Computed values

According to HSE06+D3(BJ), Nb4Te3SeS4 (Pm) has a calculated band gap of 0.00 eV.
At the r2SCAN level, a film with its surfaces parallel to the (010) planes of Zr3Pt3ZnAl2 (~12 Å thick ({10-10} of the parent hexagonal lattice), outermost Pt replaced by Ni) shows a work function of 3.84 eV.